{"formula": "TaC", "sg": "R-3m", "xc": "DFT (PBEsol)", "calculated band gap [eV]": 0.00}
{"formula": "alpha-VSr2O4", "xc": "DFT (PBEsol)", "total magnetic moment per atom [Bohr magnetons per atom]": 0.11}